* CsNa₂AsSe₄ (I4̄2m): DFT-PBEsol ΘD (elastic) 139.4 K
* LaFI2 (R3m): SevenNet-0+D3(BJ) (machine-learned potential) bulk modulus B0 20 GPa
* LiAs₃O₈ (C2/m), (001) plane strained biaxially by +3%, remaining dimensions unchanged: DFT-PBEsol (remark: doubtful: two programs disagree under PBEsol) energy difference ΔE with respect to the unstrained lattice 14.41 meV atom⁻¹
* Sr2SiGeH12 (R-3m), +2.4% biaxial strain in the (0001) plane: DFT-HSE06 energy difference ΔE with respect to the unstrained lattice 2.600 meV atom⁻¹, half-trace of the in-plane stress tensor (compression negative) 1.806 GPa
* In₂Ga₅P₇ (R3m): DFT-PBEsol average electron effective mass 0.16 m_e
* Cd₇ZnS₆Se₂ (P3m1): TPSS hole eff. mass (directional harmonic avg.) 0.432 m_e
* Y₂Ni₄AlSi₃ (P4̄m2): DFT-PBEsol mean atomic volume 14.8 A^3/atom
* Nb₇Ge (Pm3̄): MS-PBEl mean atomic volume 17.6 A^3/atom
* GaSb (Pa-3), +1.6% biaxial strain in the (111) plane, other dimensions held: DFT-PBEsol density of states within about 0.4 eV of the Fermi energy 0.210 states/eV per atom, energy difference ΔE with respect to the unstrained lattice 4.589 meV atom⁻¹, half-trace of the in-plane stress tensor (compression negative) 1.817 GPa
* Xe (P63/mmc): vdW-DF3-opt2 mean atomic volume 56.9 A^3/atom
* Pb₄ZnS₃Se₂ (I4mm), lattice fixed to that of Pb₄CdS₃Se₂: DFT-r2SCAN mean nearest-neighbour distance 2.661 angstrom, avg. NN distance at the Zn site (6 neighbors) 2.809 angstrom
* BaCuZnGe2 (I-4m2): HSE12 calculated bandgap 0.00 eV
* Ba₃CoV₂O₉ (P3̄m1), lattice fixed to that of Ba₃CoNb₂O₉: DFT-r2SCAN highest spin moment of any atom 2.694 μB
* C12H7NO3 (P-1): HSE06+D3 longest center-to-vertex distance in the C coordination polyhedron 1.447 angstrom
* CrOsCo4Al2 (R-3m): DFT-HSE06 density of states within about 0.2 eV of the Fermi energy 0.272 states/eV per atom, spin polarisation in the vicinity of the Fermi level 38.06 %, highest spin moment of any atom 2.078 μB
* KH2PO3S (Cm), +2% biaxial strain in the (001) plane: vdW-DF average electron effective mass 0.47 m_e